DFT results

| Compound | Symmetry | System | Theory | d(C–C) (most elongated C–C bond, shear strain γ = 17.5%) [Å] | d(C–C) (most elongated C–C bond, shear strain γ = 21%) [Å] | d(C–C) (most elongated C–C bond, shear strain γ = 22.8%) [Å] | d(C–C) (most elongated C–C bond, shear strain γ = 23.6%) [Å] | d(C–C) (most elongated C–C bond, shear strain γ = 24.1%) [Å] |
|---|---|---|---|---|---|---|---|---|
| C | Fd-3m, #227 | ordered alloy with Ga substituting for 1 of 16 C atoms, electrically neutral F-43m cell of C15Ga, shear loading along [11-2] on (111), fully relaxed apart from the imposed shear | DFT-r2SCAN | 1.771 | 1.810 | 1.855 | 1.887 | 1.969 |